compound & symmetry & system & measured & method & remark & result \\
\hline
monoclinic SnSi2O6 & #5 & (001) in-plane biaxial strain of -0.8% & - & DFT (PBE) & - & lattice parameter a 9.281 angstrom; length of lattice vector b 4.921 angstrom; cell length c 5.781 angstrom; calculated density 3.408 g/cc; average distance from each atom to its closest neighbor 1.676 angstrom; smallest first-neighbour distance of oxygen 1.638 angstrom \\
trigonal Se & #152 & - & - & PBE+D3(BJ) & - & lowest zone-center optical phonon frequency (negative if imaginary) 126.8 1/cm \\
Al2Au & I4/mcm & +2.25% biaxial strain in the (110) plane & unstrained Al2Au (fcc, Fm-3m): density = 7.71 g/cm³ (X-ray density from lattice constant) & DFT (PBEsol) & - & lattice parameter a 6.189 angstrom; cell length c 5.462 angstrom; calculated density 7.979 g/cc; average distance from each atom to its closest neighbor 2.665 angstrom; smallest first-neighbour distance of gold 2.691 angstrom; longest Au–X distance (X = first-shell neighbor) 2.748 angstrom \\
FeCo2Ni & P4/mmm & - & - & optB88-vdW & - & cell volume per atom 11.0 Å³/atom \\
tetragonal BaSrZrSnO6 & #82 & - & - & DFT (PBE) & - & cell volume per atom 14.4 Å³/atom \\
tetragonal CoAgAl2 & #123 & - & - & DFT (PBEsol) & - & magnetization M 0.13 Bohr magnetons per atom \\
tetragonal V2H & #141 & (001) in-plane biaxial strain of -3% & - & MACE-MPA-0 (machine-learned potential) & - & cell volume per atom 9.5 Å³/atom \\
rhombohedral TiWCP & #160 & ε_biax = +3.6% in the (10-10) plane, all other strains zero & - & DFT (PBE) & - & electronic DOS in a window of about ±0.2 eV centered on the Fermi energy 0.594 states/eV per atom; mean carrier speed at the Fermi energy 3.521 10⁵ m/s \\
CdBrI & - & sheet, under an in-plane biaxial strain of +1.6% & - & PBE0@PBE & doubtful & ionization energy 7.60 eV \\
tetragonal ordered PbZr0.5Hf0.5O3 & #123 & - & - & DFT (PBE) & - & lowest zone-center optical phonon frequency (negative if imaginary) -114.5 1/cm \\
tetragonal SrCaTiO4 & #107 & ε_biax = -3% in the (001) plane, all other strains zero & - & RPBE & - & theoretical energy band gap 2.11 eV \\
Al4PAs2Sb & Pmm2 & - & - & GFN1-xTB (tight binding) & - & cell volume per atom 22.3 Å³/atom \\